First-principles data

| compound | space group | case | functional | remark | result |
|---|---|---|---|---|---|
| Lu<sub>2</sub>AsTe | R3m, No. 160 | - | SCAN+rVV10 | - | near-Fermi-level density of states (DOS, window half-width ≈ 0.2 eV) 0.430 states/eV per atom; average electron speed at the Fermi level 4.472 10⁵ m/s |
| HfNb<sub>2</sub>TiC<sub>4</sub> | P2/m, No. 10 | - | HSE | - | near-Fermi-level density of states (DOS, window half-width ≈ 0.2 eV) 0.258 states/eV per atom |
| Co3CuAl2 | P4mm | - | r²SCAN | - | near-Fermi-level density of states (DOS, window half-width ≈ 0.2 eV) 0.679 states/eV per atom; spin polarization P close to the Fermi level -46.09 %; largest local spin magnetic moment μ<sub>spin</sub> 1.732 μB |
| sudovikovite (PtSe<sub>2</sub>) | - | - | HSE06+D3(BJ) | doubtful: it relaxed to a cell whose proportions differ from the given one's by over 8% | near-Fermi-level density of states (DOS, window half-width ≈ 0.2 eV) 0.179 states/eV per atom; average electron speed at the Fermi level 3.898 10⁵ m/s |
| CaAu<sub>2</sub>In | Fm-3m, No. 225 | - | r²SCAN | - | near-Fermi-level density of states (DOS, window half-width ≈ 0.2 eV) 0.364 states/eV per atom; average electron speed at the Fermi level 10.17 10⁵ m/s; direction-averaged ω<sub>p</sub> 6.899 eV; (ρλ)_avg over directions 11.00 10⁻¹⁶ Ω m² |
| Au<sub>2</sub>SnSb | R3m, No. 160 | - | HSE | - | near-Fermi-level density of states (DOS, window half-width ≈ 0.2 eV) 0.427 states/eV per atom; average electron speed at the Fermi level 9.989 10⁵ m/s |
| ZnIr<sub>2</sub>Ga | Fm-3m, No. 225 | - | rev-vdW-DF2 | - | near-Fermi-level density of states (DOS, window half-width ≈ 0.2 eV) 0.239 states/eV per atom; average electron speed at the Fermi level 9.878 10⁵ m/s |
| IrPt<sub>3</sub> | P4/mmm, No. 123 | - | DFT-LDA | - | near-Fermi-level density of states (DOS, window half-width ≈ 0.2 eV) 1.595 states/eV per atom |
| CaZnGe | P6<sub>3</sub>/mmc, No. 194 | - | BEEF-vdW | - | near-Fermi-level density of states (DOS, window half-width ≈ 0.2 eV) 0.193 states/eV per atom |
| MoVS<sub>3</sub>Se | P3m1, No. 156 | - | r²SCAN+D3(BJ) | - | near-Fermi-level density of states (DOS, window half-width ≈ 0.2 eV) 0.207 states/eV per atom; spin polarization P close to the Fermi level -66.88 %; largest local spin magnetic moment μ<sub>spin</sub> 0.947 μB |
| Y2Pt2Ag | Immm | - | r²SCAN | - | near-Fermi-level density of states (DOS, window half-width ≈ 0.2 eV) 0.493 states/eV per atom; direction-averaged ω<sub>p</sub> 3.425 eV; (ρλ)_avg over directions 21.31 10⁻¹⁶ Ω m² |
| HfZrSe<sub>3</sub>Te | P3m1, No. 156 | - | LDA+SOC | - | near-Fermi-level density of states (DOS, window half-width ≈ 0.2 eV) 0.216 states/eV per atom |
| InSi<sub>2</sub> | R-3m, No. 166 | on the lattice of InGa2 | GGA-PBEsol | - | near-Fermi-level density of states (DOS, window half-width ≈ 0.2 eV) 0.486 states/eV per atom; average electron speed at the Fermi level 7.970 10⁵ m/s; direction-averaged ω<sub>p</sub> 6.822 eV; in-plane Drude plasma frequency 6.274 eV; c-axis Drude plasma frequency 7.803 eV; (ρλ)_avg over directions 10.55 10⁻¹⁶ Ω m² |
| BeSiB | F-43m, No. 216 | on the lattice of BeAlB | vdW-DF2 | - | near-Fermi-level density of states (DOS, window half-width ≈ 0.2 eV) 0.382 states/eV per atom; average electron speed at the Fermi level 9.003 10⁵ m/s; direction-averaged ω<sub>p</sub> 9.204 eV; (ρλ)_avg over directions 5.670 10⁻¹⁶ Ω m² |
| CrB-type YGe | Cmcm, No. 63 | +1.6% biaxial strain in the (001) plane, other dimensions held | rSCAN | - | near-Fermi-level density of states (DOS, window half-width ≈ 0.2 eV) 0.458 states/eV per atom; average electron speed at the Fermi level 4.961 10⁵ m/s; strain energy per atom 7.328 meV per atom; direction-averaged in-plane stress σ<sub>ip</sub> (positive for tension) 3.125 GPa |
| Zr<sub>2</sub>GaSb<sub>3</sub> | P-4m2, No. 115 | - | SCAN | - | near-Fermi-level density of states (DOS, window half-width ≈ 0.2 eV) 0.352 states/eV per atom |
| VPt2Al | Fm-3m | - | r²SCAN | - | near-Fermi-level density of states (DOS, window half-width ≈ 0.2 eV) 0.631 states/eV per atom; average electron speed at the Fermi level 4.786 10⁵ m/s; spin polarization P close to the Fermi level 27.72 %; largest local spin magnetic moment μ<sub>spin</sub> 2.000 μB |
| MoIr<sub>2</sub>Al | P4/mmm, No. 123 | - | DFT-LDA | - | near-Fermi-level density of states (DOS, window half-width ≈ 0.2 eV) 0.293 states/eV per atom; average electron speed at the Fermi level 6.988 10⁵ m/s |
| Ta<sub>4</sub>N<sub>2</sub>PAs | P-6m2, No. 187 | on the lattice of V4N2PAs | HSE | - | near-Fermi-level density of states (DOS, window half-width ≈ 0.2 eV) 0.355 states/eV per atom |
| Nb<sub>2</sub>Ni | P6<sub>3</sub>/mmc, No. 194 | - | DFT-LDA | - | near-Fermi-level density of states (DOS, window half-width ≈ 0.2 eV) 1.357 states/eV per atom |
| Au<sub>4</sub>Al<sub>3</sub> | I4/mmm, No. 139 | +3.6% shear strain between [110] and [001] | HSE | - | near-Fermi-level density of states (DOS, window half-width ≈ 0.2 eV) 0.103 states/eV per atom; strain energy per atom 3.392 meV per atom; shear stress τ 1.907 GPa |
| Zr<sub>2</sub>BC | Amm2, No. 38 | - | rVV10 | - | near-Fermi-level density of states (DOS, window half-width ≈ 0.2 eV) 0.463 states/eV per atom; average electron speed at the Fermi level 3.933 10⁵ m/s |
| MgLaPtAu | R3m | - | vdW-DF-cx | - | near-Fermi-level density of states (DOS, window half-width ≈ 0.2 eV) 0.449 states/eV per atom; average electron speed at the Fermi level 5.846 10⁵ m/s |
| Si<sub>2</sub>CGe | P-4m2, No. 115 | - | HSE | - | near-Fermi-level density of states (DOS, window half-width ≈ 0.2 eV) 0.077 states/eV per atom |